acetic acid adsorbed on W(110), with half a layer of O in threefold hollows (2×1), molecular adsorption, coverage 0.88 nm⁻²
functional: rev-vdW-DF2
min. d(O–W), adsorbate O to surface W: 2.19 Å

MeSO3H adsorbed on bare monoclinic WO3(001), coverage 0.92 per nm², intact
functional: r²SCAN+rVV10
min. d(O–W), adsorbate O to surface W: 2.25 Å
closest H···O hydrogen-bonding contact from adsorbate O-H to the acceptor O: 1.55 Å
largest-magnitude change in S-O bond length on adsorption (signed): -0.058 Å
largest-magnitude change in O-H bond length on adsorption (signed): 0.047 Å
largest-magnitude change in S-C bond length on adsorption (signed): -0.010 Å